Calculated properties

Formula	Symmetry	System	Theory	Result	experimental value
triclinic Zr2Sn3S7Se3	P1	substitutional Sb impurity at the Zr site (Sb_Zr) (next to 6 S), 1 of 4 replaced	r2SCAN+D3(BJ)	unit-cell edge length a 3.726 angstrom; b 8.811 angstrom; unit cell dimension c 11.56 angstrom; ⟨d⟩ from the doped site to its 6 NNs 2.596 angstrom; per-atom volume change ΔV/V_0 0.449 %	-
tetragonal Ti2Co2In	P4/mbm	-	DFT-r2SCAN	unit-cell edge length a 7.021 angstrom; unit cell dimension c 2.926 angstrom; volumetric mass density 7.561 g/cm³; average nearest-neighbor distance 2.562 angstrom; smallest interatomic separation 2.514 angstrom	-
tetragonal In5Ga2N7	I-4m2	substitutional As impurity at the N site (As_N) (site 1 of 4), dopant: As, 14.3%	DFT-r2SCAN	unit-cell edge length a 3.511 angstrom; unit cell dimension c 35.68 angstrom; ⟨d⟩ from the doped site to its 4 NNs 2.583 angstrom; per-atom volume change ΔV/V_0 9.902 %	-
tetragonal Y2AgSn	P4/mmm	substitutional Cu impurity at the Ag site (Cu_Ag), 1 of 8 replaced	DFT-r2SCAN	unit-cell edge length a 5.012 angstrom; unit cell dimension c 4.003 angstrom; ⟨d⟩ from the doped site to its 14 NNs 3.399 angstrom; per-atom volume change ΔV/V_0 -0.618 %	-
MgMoN2	P63/mmc	Te substituting for Mg, 1 in 8	DFT-r2SCAN	unit-cell edge length a 2.924 angstrom; unit cell dimension c 10.91 angstrom; ⟨d⟩ from the doped site to its 6 NNs 2.332 angstrom; per-atom volume change ΔV/V_0 4.690 %	-
rhombohedral Ti8PbO9	R3m	close dopant pair	DFT-r2SCAN	unit-cell edge length a 8.910 angstrom; unit cell dimension c 17.09 angstrom; shortest Pb–Pb distance 3.073 angstrom	-
trigonal In2GaAl3P6	P3m1	substitutional Pb impurity at the In site (Pb_In) (site 1 of 2), 1 of 6 replaced	DFT-r2SCAN	unit-cell edge length a 3.958 angstrom; unit cell dimension c 19.75 angstrom; ⟨d⟩ from the doped site to its 4 NNs 2.658 angstrom; per-atom volume change ΔV/V_0 1.075 %	-
wurtzite-stannite copper zinc germanium sulfide	Pmn21	substitutional Ca impurity at the Cu site (Ca_Cu), 1 of 8 replaced	DFT-r2SCAN	unit-cell edge length a 7.513 angstrom; b 6.651 angstrom; unit cell dimension c 6.208 angstrom; ⟨d⟩ from the doped site to its 4 NNs 2.661 angstrom; per-atom volume change ΔV/V_0 4.632 %	-
Ag2TiF6	P-31m	Zn substituting for Ag, 1 in 6	DFT-r2SCAN	unit-cell edge length a 5.462 angstrom; unit cell dimension c 4.578 angstrom; ⟨d⟩ from the doped site to its 6 NNs 2.068 angstrom; per-atom volume change ΔV/V_0 -8.807 %	-
orthorhombic ZrNi2Si2	Fmmm	-	DFT-r2SCAN	unit-cell edge length a 5.307 angstrom; b 5.304 angstrom; unit cell dimension c 9.637 angstrom; volumetric mass density 6.484 g/cm³; average nearest-neighbor distance 2.381 angstrom; average distance from Zr to its 16 nearest neighbors 2.975 angstrom	-
tetragonal Hf2Ni2Sn	P42/mnm	-	DFT-r2SCAN	unit-cell edge length a 7.016 angstrom; unit cell dimension c 6.748 angstrom; volumetric mass density 11.86 g/cm³; average nearest-neighbor distance 2.610 angstrom; smallest interatomic separation 2.512 angstrom	a = 7.031, c = 6.761 Å (single crystal, X-ray diffraction)
monoclinic ordered CoNiGe0.5Si1.5	Pm	substitutional Ir impurity at the Co site (Ir_Co) (10-fold site), 1 of 8 replaced	DFT-PBEsol	unit-cell edge length a 5.242 angstrom; b 3.177 angstrom; unit cell dimension c 5.812 angstrom; ⟨d⟩ from the doped site to its 10 NNs 2.539 angstrom; per-atom volume change ΔV/V_0 1.556 %	-
ScHfMo4	F-43m	-	DFT-r2SCAN	unit-cell edge length a 7.554 angstrom	-
orthorhombic ordered Cd0.5Zn0.5S0.75Se0.25	Amm2	substitutional I impurity at the S site (I_S) (site 2 of 2), 1 of 12 replaced	DFT-r2SCAN	unit-cell edge length a 4.033 angstrom; b 8.156 angstrom; unit cell dimension c 11.69 angstrom; ⟨d⟩ from the doped site to its 4 NNs 2.900 angstrom; per-atom volume change ΔV/V_0 4.000 %	-
tetragonal MgY2Ag5	I4/mmm	-	DFT-r2SCAN	unit-cell edge length a 4.986 angstrom; unit cell dimension c 13.39 angstrom	-
hexagonal Zr6SnBi2	P-62m	-	DFT-r2SCAN	unit-cell edge length a 7.765 angstrom; unit cell dimension c 4.087 angstrom; volumetric mass density 8.435 g/cm³; average nearest-neighbor distance 2.950 angstrom; smallest interatomic separation 2.823 angstrom	-